Calculated properties

| Crystal | Case | Functional | Remark | Interstitial segregation energy from bulk TiN at the lowest-energy segregation site (negative if exothermic) [eV] |
|---|---|---|---|---|
| interstitial Cu at the Σ5 (210)[001] symmetric tilt grain boundary in rock-salt TiN | solute concentration at the boundary of 1 atom/0.80 nm² | RPBE | not checked against measurements | -6.43 |